Calculated properties

Formula; Space group; System; Theory; Remark; Result
monoclinic ZrO2; P21/c; Ga on Zr's site next to Sr on Zr's site, charge -3; DFT-r2SCAN; such values missed their lab check; "O 1s E_B(defective) − E_B(pristine) in the initial-state picture for an atom 1.0 Å from the defect centre -1.22 eV; O 1s E_B(defective) − E_B(pristine) in the initial-state picture for an atom 2.2 Å from the defect centre -0.54 eV; O 1s E_B(defective) − E_B(pristine) in the initial-state picture for an atom 2.3 Å from the defect centre -0.49 eV; O 1s E_B(defective) − E_B(pristine) in the initial-state picture for an atom 2.6 Å from the defect centre -0.81 eV; oxygen 1s initial-state core-level shift (CLS) in binding energy with respect to the pristine crystal, for the one atom with the lower value among 2 inequivalent types 3.2 Å from the center of the defect -0.72 eV; initial-state ΔE_B(O 1s) w.r.t. perfect crystal (one atom at r = 3.2 Å from defect center, higher-valued of 2 site types at this r) -0.66 eV"
monoclinic HfO2; P21/c; Ta_Hf–In_Hf complex, in the q = 0 charge state; DFT-r2SCAN; such values missed their lab check; "O 1s E_B(defective) − E_B(pristine) in the initial-state picture for an atom 1.2 Å from the defect centre 0.21 eV; O 1s E_B(defective) − E_B(pristine) in the initial-state picture for an atom 1.3 Å from the defect centre 0.25 eV; O 1s E_B(defective) − E_B(pristine) in the initial-state picture for an atom 2.4 Å from the defect centre 0.56 eV; oxygen 1s initial-state core-level shift (CLS) in binding energy with respect to the pristine crystal, for the one atom with the lower value among 2 inequivalent types 2.6 Å from the center of the defect -0.24 eV; initial-state ΔE_B(O 1s) w.r.t. perfect crystal (one atom at r = 2.6 Å from defect center, higher-valued of 2 site types at this r) 0.10 eV; O 1s E_B(defective) − E_B(pristine) in the initial-state picture for an atom 2.7 Å from the defect centre -0.08 eV"